Computed values

TASK on r2SCAN+rVV10 geometries run on MoSe₂ (2H polytype, P63/mmc) containing 5.0×10²⁰ Cl atoms per cm³ on 1.56% of its Se lattice sites, bulk layered crystal, periodic array of neutral dopants, at the undoped r2SCAN+rVV10 lattice, site symmetry 3m, no spin-orbit coupling (remark: not checked against measurements; another form is close in energy, and other methods may prefer it; its carriers are neither clearly free nor bound; the conduction band edge is ill-defined) finished: lowest majority-spin CBM sublevel shift (doped minus undoped) = -0.202 eV, share of spectral weight held by the lowest level resulting from the splitting of the majority-spin CBM = 15 %, energy change from undoped to doped crystal for the second-lowest majority-spin sublevel of the conduction band minimum = -0.076 eV, share of spectral weight in the second-lowest sublevel of the split CBM, majority spin = 27 %, shift upon doping of the third-lowest split CB-edge level, spin-majority = -0.017 eV, share of spectral weight in the third-lowest sublevel of the split CBM, majority spin = 40 %
TASK on r2SCAN geometries run on heavily doped InGaZnO₄ (R3m) in which 1.4×10²¹ rhenium atoms per cm³ replace 11.1% of the gallium atoms, crystal with Ga and Zn in separate layers, periodic array of neutral dopants, at the undoped r2SCAN lattice, site symmetry m, no spin-orbit coupling (remark: not checked against measurements; another form is close in energy, and other methods may prefer it) finished: lowest majority-spin CBM sublevel shift (doped minus undoped) = -1.444 eV, share of spectral weight held by the lowest level resulting from the splitting of the majority-spin CBM = 12 %, energy change from undoped to doped crystal for the second-lowest majority-spin sublevel of the conduction band minimum = 0.164 eV, share of spectral weight in the second-lowest sublevel of the split CBM, majority spin = 86 %
LAK on r2SCAN+rVV10 geometries run on Nb-doped HfS₂ (P3̅m1), 11.1% Nb_Hf, 1.7×10²¹ cm⁻³, bulk layered crystal, periodic array of neutral dopants, at the undoped r2SCAN+rVV10 lattice, no spin-orbit coupling (remark: not checked against measurements; its carriers are neither clearly free nor bound; the conduction band edge is ill-defined) finished: lowest majority-spin CBM sublevel shift (doped minus undoped) = -0.708 eV, share of spectral weight held by the lowest level resulting from the splitting of the majority-spin CBM = 44 %, energy change from undoped to doped crystal for the second-lowest majority-spin sublevel of the conduction band minimum = -0.093 eV, share of spectral weight in the second-lowest sublevel of the split CBM, majority spin = 12 %, shift upon doping of the third-lowest split CB-edge level, spin-majority = 0.317 eV, share of spectral weight in the third-lowest sublevel of the split CBM, majority spin = 41 %
TASK on r2SCAN geometries run on InSb (F-43m) with Ge on 1.56% of the In sites (2.3×10²⁰ cm⁻³), periodic array of neutral dopants, at the undoped r2SCAN+rVV10 lattice, no spin-orbit coupling (remark: not checked against measurements; its carriers are neither clearly free nor bound; the conduction band edge is ill-defined) finished: doping-induced shift of the lowest level of the split conduction band edge = -0.161 eV, fraction of conduction-band-edge spectral weight in the lowest of the split levels = 80 %, energy shift on doping of the second-lowest component of the split conduction band minimum = 0.397 eV, Bloch spectral weight of the next-to-lowest level of the split CB edge = 18 %
TASK on r2SCAN geometries run on InSb (F-43m) with Ge on 6.25% of the In sites (9.0×10²⁰ cm⁻³), periodic array of neutral dopants, at the undoped r2SCAN+rVV10 lattice, no spin-orbit coupling (remark: not checked against measurements) finished: doping-induced shift of the lowest level of the split conduction band edge = -0.382 eV, fraction of conduction-band-edge spectral weight in the lowest of the split levels = 85 %, energy shift on doping of the second-lowest component of the split conduction band minimum = 1.083 eV, Bloch spectral weight of the next-to-lowest level of the split CB edge = 13 %
DFT (r2SCAN) run on Ge-doped ZnO (P63mc, 6.25% of Zn sites substituted, 2.6×10²¹ cm⁻³), periodic array of neutral dopants, at the undoped r2SCAN lattice, site symmetry m, no spin-orbit coupling (remark: not checked against measurements; the conduction band edge is ill-defined) finished: doping-induced shift of the lowest level of the split conduction band edge = -1.034 eV, fraction of conduction-band-edge spectral weight in the lowest of the split levels = 28 %, energy shift on doping of the second-lowest component of the split conduction band minimum = 0.915 eV, Bloch spectral weight of the next-to-lowest level of the split CB edge = 54 %
TASK on r2SCAN geometries run on MgZnO2 (Pmc21) with Sb on 6.25% of the Zn sites (1.3×10²¹ cm⁻³), ordered alloy, periodic array of neutral dopants, at the undoped r2SCAN lattice, site symmetry m, no spin-orbit coupling (remark: not checked against measurements; another form is close in energy, and other methods may prefer it; dopant states pin the Fermi level, so the carrier count is an estimate) finished: doping-induced shift of the lowest level of the split conduction band edge = -2.871 eV, fraction of conduction-band-edge spectral weight in the lowest of the split levels = 14 %, energy shift on doping of the second-lowest component of the split conduction band minimum = 0.227 eV, Bloch spectral weight of the next-to-lowest level of the split CB edge = 81 %
DFT (r2SCAN) run on In-doped diamond (Fd-3m) with [In] = 5.5×10²¹ cm⁻³ (3.12 at.% on C sites), periodic array of neutral dopants, at the undoped r2SCAN lattice, no spin-orbit coupling (remark: not checked against measurements; its carriers are neither clearly free nor bound) finished: doping-induced shift of the lowest level of the split conduction band edge = 0.183 eV, fraction of conduction-band-edge spectral weight in the lowest of the split levels = 75 %, energy shift on doping of the second-lowest component of the split conduction band minimum = 1.157 eV, Bloch spectral weight of the next-to-lowest level of the split CB edge = 9 %
LAK on r2SCAN geometries run on GaSb (space group F-43m) doped with 5.5×10²⁰ cm⁻³ Pb occupying 3.12% of the Ga sublattice, periodic array of neutral dopants, at the undoped r2SCAN+rVV10 lattice, no spin-orbit coupling (remark: not checked against measurements; its carriers are neither clearly free nor bound) finished: lowest majority-spin CBM sublevel shift (doped minus undoped) = -0.473 eV, share of spectral weight held by the lowest level resulting from the splitting of the majority-spin CBM = 12 %, energy change from undoped to doped crystal for the second-lowest majority-spin sublevel of the conduction band minimum = -0.024 eV, share of spectral weight in the second-lowest sublevel of the split CBM, majority spin = 85 %
TASK on r2SCAN geometries run on cubic SrTiO₃ (Pm-3m) with Hf at 3.7% of the Ti positions and a dopant density of 6.2 × 10²⁰ /cm³, periodic array of neutral dopants, at the undoped r2SCAN lattice, no spin-orbit coupling (remark: not checked against measurements; forms that distort the whole host were lower) finished: doping-induced shift of the lowest level of the split conduction band edge = 0.022 eV, fraction of conduction-band-edge spectral weight in the lowest of the split levels = 87 %, energy shift on doping of the second-lowest component of the split conduction band minimum = 0.226 eV, Bloch spectral weight of the next-to-lowest level of the split CB edge = 12 %
TASK on r2SCAN geometries run on cubic SrTiO₃ (Pm-3m) with a 6.25% Mo fraction on the Ti sublattice (1.0×10²¹ cm⁻³), periodic array of neutral dopants, at the undoped r2SCAN lattice, site symmetry m-3m, no spin-orbit coupling (remark: not checked against measurements; another form is close in energy, and other methods may prefer it; its carriers are neither clearly free nor bound; the conduction band edge is ill-defined) finished: lowest majority-spin CBM sublevel shift (doped minus undoped) = -0.600 eV, share of spectral weight held by the lowest level resulting from the splitting of the majority-spin CBM = 44 %, energy change from undoped to doped crystal for the second-lowest majority-spin sublevel of the conduction band minimum = 0.082 eV, share of spectral weight in the second-lowest sublevel of the split CBM, majority spin = 45 %, shift upon doping of the third-lowest split CB-edge level, spin-majority = 0.752 eV, share of spectral weight in the third-lowest sublevel of the split CBM, majority spin = 11 %
LAK on r2SCAN geometries run on GaAlAs2 (P-4m2) with S on 1.56% of the As sites (3.4×10²⁰ cm⁻³), ordered alloy, periodic array of neutral dopants, at the undoped r2SCAN lattice, no spin-orbit coupling (remark: not checked against measurements) finished: doping-induced shift of the lowest level of the split conduction band edge = -0.134 eV, fraction of conduction-band-edge spectral weight in the lowest of the split levels = 36 %, energy shift on doping of the second-lowest component of the split conduction band minimum = -0.028 eV, Bloch spectral weight of the next-to-lowest level of the split CB edge = 49 %, dopant-induced energy shift of the third-lowest level arising from conduction-band-edge splitting = 0.092 eV, SW of the third-lowest conduction-band-edge sublevel = 11 %